DFT results

## zircon (ZrSiO$_{4}$), N–P defect pair (NO–PSi), Cs geometry, charge q = 0
PBEsol at r2SCAN's lattice results
d(N–P) at the defect: 1.567 angstrom